| Formula | Functional | Remark | log10 of the high-pressure-limit rate constant (cm³ molecule⁻¹ s⁻¹) at 100 °C | log10 of the high-pressure-limit rate constant (cm³ molecule⁻¹ s⁻¹) at 200 °C | log10 of the high-pressure-limit rate constant (cm³ molecule⁻¹ s⁻¹) at 300 °C | log10 of the high-pressure-limit rate constant (cm³ molecule⁻¹ s⁻¹) at 400 °C |
|---|---|---|---|---|---|---|
| exchange reaction GeH<sub>2</sub>(CH<sub>3</sub>)<sub>2</sub>(g) + Al(CH<sub>3</sub>)<sub>3</sub>(g) → GeH(CH<sub>3</sub>)<sub>3</sub>(g) + AlH(CH<sub>3</sub>)<sub>2</sub>(g) | transition-state theory with Eckart tunneling on ωB97M-V//ωB97X-D3(BJ) | not checked against measurements | -29.1 | -26.1 | -24.1 | -22.7 |
| reaction of MoOCl<sub>4</sub> with HBr to form MoOBrCl<sub>3</sub> and HCl in the gas phase | transition-state theory with Eckart tunneling on ωB97M-V//ωB97X-D3(BJ) | this method missed its lab check on rates | -19.5 | -18.2 | -17.3 | -16.6 |
| exchange reaction Ti(CH<sub>3</sub>)<sub>2</sub>Cl<sub>2</sub>(g) + Al(CH<sub>3</sub>)<sub>3</sub>(g) → Ti(CH<sub>3</sub>)<sub>3</sub>Cl(g) + Al(CH<sub>3</sub>)<sub>2</sub>Cl(g) | transition-state theory with Eckart tunneling on PW6B95-D3(BJ)//ωB97X-D3(BJ) | not checked against measurements; a lower saddle may exist; overstated, as the saddle lies below the reactants | -11.7 | -12.1 | -12.6 | -12.9 |
| exchange reaction Al(CH<sub>3</sub>)<sub>2</sub>Cl(g) + BCl<sub>3</sub>(g) → Al(CH<sub>3</sub>)Cl<sub>2</sub>(g) + BCl<sub>2</sub>CH<sub>3</sub>(g) | transition-state theory with Eckart tunneling on PW6B95-D3(BJ)//ωB97X-D3(BJ) | not checked against measurements | -16.8 | -16.4 | -16.1 | -15.9 |